tetragonal Mn1 O6 Pt1 Sr2 [I4/m]; DFT-HSE06; computed band gap 0.2 eV
orthorhombic Ga5 Pd5 Y2 [Pmmm]; DFT-r2SCAN; computed band gap 0.0 eV
trigonal Cl2 Er2 Ge1 [P3̄m1]; DFT-HSE06 (remark: 4f levels left out); computed band gap 0.4 eV
rhombohedral Br6 In1 Sb1 Tl2 [R3]; DFT-HSE06; computed band gap 2.3 eV
monoclinic Al1 Bi1 Cl6 [P2₁/c]; DFT-HSE06; computed band gap 4.9 eV
monoclinic O8 Re1 Sm3 [P2₁/c]; DFT-HSE06 (remark: 4f levels left out); computed band gap 3.0 eV
rhombohedral Al1 Po1 Sn1 [R3̄m]; r2SCAN+rVV10; computed band gap 0.0 eV
tetragonal Hg1 Pb4 Se5 [I4/mmm]; r2SCAN+rVV10; computed band gap 0.0 eV
CeOF2 [P4/mmm]; DFT-r2SCAN; computed band gap 2.0 eV
CaPaTaS6 [P-31c]; DFT-HSE06; computed band gap 2.3 eV
monoclinic As2 Cs4 S5 [Cm]; r2SCAN+rVV10; computed band gap 2.4 eV
KLiSb2Cl8 [P-1]; r2SCAN+rVV10; computed band gap 3.4 eV
monoclinic C₁₂H₁₂N₂S₂ [P2₁/c]; DFT-HSE06; computed band gap 3.7 eV
tetragonal Cr1 Fe3 Rh12 [P4/mmm]; DFT-r2SCAN; computed band gap 0.0 eV
monoclinic As4 Ni4 V1 Zr2 [Pm]; DFT-r2SCAN; computed band gap 0.0 eV
cubic Ce1 F6 Ni1 [Fm3̄m]; r2SCAN+U; computed band gap 2.0 eV
rhombohedral Np1 O12 Y6 [R3̄]; DFT-HSE06; computed band gap 3.9 eV
triclinic Ac1 F8 Hg1 Rb2 [P1̄]; DFT-r2SCAN; computed band gap 0.9 eV
orthorhombic Ca1 H1 Ni2 P1 [Cmcm]; DFT-r2SCAN; computed band gap 0.0 eV
K3Ti2NbO8 [P-3m1]; DFT-r2SCAN; computed band gap 3.1 eV
Zn4Ta2O9 [P-3c1]; DFT-HSE06; computed band gap 4.8 eV
BiSc4Se3 [Pmmm]; DFT-r2SCAN; computed band gap 0.0 eV
monoclinic Ga1 Ge1 Pt1 Sc1 [C2/m]; DFT-r2SCAN; computed band gap 0.0 eV
tetragonal Ca1 Li2 Pa1 Se4 [I4̄m2]; DFT-HSE06; computed band gap 2.0 eV
hexagonal Lu1 O19 Ta7 [P6̄c2]; DFT-r2SCAN; computed band gap 3.8 eV
monoclinic C₁₁H₁₁N₃O [P2₁]; DFT-HSE06; computed band gap 3.1 eV
Cr3CoAs4 [P2/m]; DFT-HSE06; computed band gap 0.0 eV
monoclinic Ba1 Cr5 Se8 [C2/m]; DFT-HSE06; computed band gap 0.0 eV
Zn2SnGeN4 [I-4]; DFT-HSE06; computed band gap 2.0 eV
Pb3Te2I2 [C2/m]; r2SCAN+rVV10; computed band gap 1.4 eV
K2Pd3PaS6 [Fmmm]; DFT-r2SCAN; computed band gap 0.0 eV
monoclinic K3 La1 Se6 Y2 [C2/m]; DFT-HSE06; computed band gap 2.9 eV